{"formula": "Al3Pt", "sg": "Pm-3m", "xc": "MACE-MPA-0 (machine-learned potential)", "cell volume per atom [A^3/atom]": 14.8}
{"formula": "chalcopyrite zinc silicon diphosphide", "case": "-0.8% uniaxial strain along [100]", "xc": "r2SCAN", "strain energy [meV atom⁻¹]": 0.426, "tension-positive uniaxial stress [GPa]": -0.869}
{"formula": "intermetallic CaNi3Al2", "sg": "P6/mmm", "case": "at 4 GPa", "xc": "SevenNet-l3i5 (machine-learned potential)", "lowest optical-branch frequency at the BZ center (negative for an imaginary mode) [cm⁻¹]": 12.82}
{"formula": "Sc2AsO2", "sg": "I4/mmm", "xc": "SCAN+rVV10", "computed bandgap [eV]": 0.00}